Calculated properties

[rev-vdW-DF2//r2SCAN+rVV10] α-cristobalite SiO₂ cut along the (101) plane and hydroxylated to 4.9 Q³ Si–OH groups per nm², etch step (*NH)2(*O)SiF + HF(g) + HF(g) → (*NH)2SiF2 + *OH + HF(g) (HF breaking the Si-O back bond, with a second HF as the proton's relay; NH in place of two of the site's O neighbours), 1.63 nm² cell (remark: r2SCAN+rVV10 missed its lab check on barriers; a higher saddle may lie on the way; the saddle covers only a later part of the step): activation barrier (from the adsorbed state) = 1.92 eV, transition-state energy (relative to the separated reactants) = 0.58 eV
[HSE06-D3(BJ)//r2SCAN+rVV10] (0001) surface of β-Si₃N₄ covered with NH₂ (6.0 nm⁻²) and NH (6.0 nm⁻²), reaction N-H* + Nb(OEt)5 → N-Nb(OEt)4* + EtOH (first ligand exchange), 1.50 nm² cell (remark: r2SCAN+rVV10 missed its lab check on barriers): activation barrier (from the adsorbed state) = 0.84 eV, transition-state energy (relative to the separated reactants) = -0.53 eV, reverse barrier (from the adsorbed products) = 0.20 eV, overall barrier (largest rise from any state to a later one, desorption included) = 1.05 eV